Zn9Ni4Ti11 (Cmmm) by r²SCAN => cell volume per atom 15 Å³/atom
Zn3CuNi4 (R-3m) by r²SCAN => reflectivity at 450 nm 44 %, reflectivity at 550 nm 58 %, reflectivity at 633 nm 63 %, reflectivity at 650 nm 64 %